Formula; Space group; System; Functional; Remark; Result; experimental value
rhombohedral AgBiO2; R-3m, #166; -; GGA-PBEsol; without LO-TO splitting; highest zone-center phonon 553 cm⁻¹; -
orthorhombic NbW; Cmmm, #65; [010] axis strained uniaxially by +1.5%; GGA-PBEsol; -; "density of states within about 0.2 eV of the Fermi level 0.615 states/eV per atom; mean Fermi velocity 7.645 10⁵ m/s; energy relative to the unstrained cell 2.041 meV/atom; uniaxial stress, positive in tension 2.700 GPa"; -
tetragonal Co2Ni9Pt; P4/mmm, #123; -; PET-OMat-S (machine-learned potential); -; lowest optical phonon at the zone centre (negative if imaginary) 93.38 cm⁻¹; -
orthorhombic GeMoSi3V; Amm2, #38; -; WC; -; formation energy -0.42 eV per atom; -
orthorhombic Al4GeS10Si; Pmn2_1, #31; -0.8% isotropic strain within the (001) plane; GGA-PBE; -; volume 21.7 Å³ per atom; -
L12 Ni3Mn; Pm-3m; -; GGA-PBEsol; -; magnetic moment 1.16 μB per atom; saturation moment per atom 1.02 μB (Cu3Au type (L1_2))
tetragonal germanium dioxide; -; -; PBE+D3(BJ)-ATM; -; electron effective mass 0.22 electron masses; -
orthorhombic AuCuPdSn; Pmm2, #25; -; r²SCAN; -; volume 16.4 Å³ per atom; -